Computed values

We ran HSE06 + one-dimensional multiphonon theory on N on O's site in alpha-quartz GeO2 in P3121 (net spin 2 μB at charge +1 and 1 μB at charge 0) (remark: the same atoms are lower as another defect; from an extrapolated curve; other routes probably dominate; depends on where the coupling is taken; such values missed their lab check badly, and real capture can be far faster) and found that its direct MPE electron capture cross section at 300 K (initial charge +1) is 4.1e-22 cm², its direct MPE electron capture cross section at 150 K (initial charge +1) is 3.6e-24 cm², its direct MPE electron capture cross section at 450 K (initial charge +1) is 2.1e-20 cm², its Cn (300 K, direct multiphonon capture, defect charge q = +1 before capture) is 7.5e-15 cm³/s and its thermal activation energy of σn near 300 K, electron capture at q = +1 is 0.23 eV.
When the band of the O-H stretch of OH bonded to Ga and In (one mode per cell) at the reacting site after the step O-SiH2(NHtBu)* + H2O → O-SiH2(OH)* + tBuNH2 (earlier: SiH2(NHtBu)2 binds at O-H and loses NHtBu as tBuNH2) on a-InGaZnO4 terminated by OH at an areal density of 6.9 nm⁻² (supercell cross-section 1.2 nm²) is calculated with rev-vdW-DF2 (remark: one small patch, and a learned potential made the glass; the product may have lower forms), the bond length averaged over the stretching bonds is 0.976 Å.
When one additional H atom incorporated in an amorphous Ti47N33O20 matrix (over-barrier hopping only, averaged over simulation cells) is calculated with r2SCAN + harmonic transition-state theory (remark: not checked against measurements; for H in metallic glasses such barriers are mostly above the measured ones; a learned potential made the glass; may be off by several orders of magnitude), the base-10 logarithm of the diffusivity in m²/s at 25 °C is -35.2, the base-10 logarithm of the diffusivity in m²/s at 100 °C is -29.4 and the base-10 logarithm of the diffusivity in m²/s at 400 °C is -19.0.
We ran DFT-r2SCAN on vacancy-assisted vanadium migration in AuAl2 (purple plague) in Fm-3m (substitutional on the Al site, paired with V_Al) and found that its Bader charge on V in the most stable configuration is 0.74 e, its m_V, lowest-energy state is 2.14 μ_B, its ground-state relaxation volume is -2.0 Å³, its nearest vanadium-aluminum separation in the lowest-energy state is 2.67 Å and its nearest vanadium-gold separation in the lowest-energy state is 2.95 Å.
We ran HISS on chlorine substituting for oxygen in amorphous indium zinc oxide with In:Zn = 2:1 (avg. over sites) (remark: a learned potential made the glass; not checked against measurements; only 4 of 8 sites gave a value; a lower hop is often missed; one hop doesn't show how mobile it is; the sites that gave a value needn't be typical) and found that its lowest energy barrier for one Cl jump between sites at charge state +1 is 1.70 eV.
When N in-diffusion at Al-terminated RuAl(100) (5.6 nitrogen adatoms per square nanometer (4 per cell), all left on the surface but the most weakly bound, which moves from its best buried site no deeper than 2.15 Å to its best site 2.15 to 4.3 Å deep) is calculated with r2SCAN+rVV10 on rescaled rev-vdW-DF2 geometries (remark: not checked against measurements; metastable, as a structure with another adatom moved lies lower; a lower minimum on the outer side makes the barrier from there higher; not the effective barrier, as the route passes a lower minimum that would trap the atom), the saddle-point energy relative to the initial site, ZPE not included is 1.67 eV.
We ran DFT-r2SCAN on V at an Hf site in a-Hf41Si11N48 (unweighted average over sites) (remark: not checked against measurements; a learned potential made the glass; sites were chosen for an easy hop of the host's atom) and found that its migration energy for exchange with a neighbouring Hf vacancy is 1.03 eV.
We ran RPBE on r2SCAN+rVV10 geometries on a short-circuited NbN(111)/HfO2(001)/NbN(111) capacitor with a polar Pca2_1 film and N-terminated electrodes (d = 8 cation planes, B1-phase NbN strained to be commensurate with the film, one domain, abrupt junctions, P referred to the cubic fluorite parent phase) (remark: not checked against measurements; an electrode reconstructed) and found that its out-of-plane electric field Ez inside the film (negative if antiparallel to P) is 7.9 MV/cm.
We ran ωB97X-D3(BJ) on the product complex for the gas-phase abstraction reaction Hf(CH3O)4 + O → Hf(CH3O)3(HCHO) + OH (on the triplet surface) and found that its C-H bond length (bond that breaks during the reaction) is 4.36 Å, its Mayer bond index of the C-H bond that the reaction cleaves is 0.00, its oxygen–hydrogen distance for the bond that the reaction forms is 0.96 Å and its oxygen-hydrogen bond order from Mayer analysis for the bond that the reaction forms is 0.96.
We ran ωB97X-D3(BJ) on the prereaction complex for the ligand exchange TaH(CH3)2Cl2(g) + BH3(g) → TaH2(CH3)Cl2(g) + BH2CH3(g) (spin-zero state) and found that its entropy minus the summed entropies of the isolated reactants, all at 1 bar and 298 K is -169.1 J/(mol K), its d(Ta–B) of the additional bond between the reactants is 2.26 Å, its Ta–B Mayer BO (additional inter-reactant bond) is 0.67, its d(Ta–H) of the additional bond between the reactants is 2.13 Å, its Ta–H Mayer BO (additional inter-reactant bond) is 0.26 and its d(H–B) of the additional bond between the reactants is 1.26 Å.
We ran PBEsol on r2SCAN geometries on Os migration by the vacancy mechanism in HfB2 in P6/mmm (on Hf's site, paired with a vacancy of Hf) (remark: the same calculation in r2SCAN missed its lab check; may not be converged with the cell's size; an upper bound) and found that its diffusion activation energy at constant vacancy concentration is 4.97 eV.
When a substitutional Ni impurity at the La site in A-lanthanum oxide (spin-polarized, total moment 4 μB at charge state +1 and 3 μB at charge state 0) is calculated with DFT-HSE06 (remark: the same atoms are lower as another defect; the host itself traps this carrier about as well), the transition level ε(+/0) measured from the VBM is 0.70 eV and the transition level ε(+/0) measured down from the CBM is 4.54 eV.